First-principles data

| Formula | Space group | Method | Reflectivity at 450 nm [%] | Reflectivity at 550 nm [%] | Reflectivity at 633 nm [%] | Reflectivity at 650 nm [%] |
|---|---|---|---|---|---|---|
| Ag₃BaS₃ | No. 176 | r²SCAN+rVV10 | 15 | 11 | 7 | 7 |
| Pd₈P | No. 139 | r2SCAN | 63 | 68 | 71 | 71 |
| Al₄Ag₄Mg₅ | No. 87 | r2SCAN | 79 | 78 | 75 | 76 |
| Rh₄NiCa₂B₄ | No. 69 | r2SCAN | 44 | 52 | 58 | 59 |
| Be₁₂W | No. 139 | r2SCAN | 41 | 44 | 59 | 60 |
| InAuPd₃Sr | No. 187 | r2SCAN | 53 | 58 | 58 | 57 |
| VMoRhPt | Pmmm | r2SCAN | 64 | 65 | 66 | 66 |
| AlPtPd | No. 194 | r2SCAN | 55 | 59 | 61 | 62 |
| Al₂AuPt₂ | No. 127 | r2SCAN | 55 | 58 | 52 | 52 |
| AlSrF₆ | No. 225 | r2SCAN | 5 | 1 | 0.0 | 0.0 |
| In₂YLa₆ | No. 12 | r2SCAN | 66 | 67 | 67 | 67 |
| Zn₃Y | No. 63 | r2SCAN | 53 | 54 | 55 | 56 |
| Ca2Ru2Ga2C | C2/m | r2SCAN | 49 | 47 | 49 | 50 |
| PdCrZr₂ | No. 123 | r2SCAN | 47 | 57 | 55 | 56 |
| CrTiSi | No. 189 | r2SCAN | 56 | 51 | 52 | 53 |
| ZnCu₅Ge | No. 15 | r2SCAN | 53 | 63 | 69 | 70 |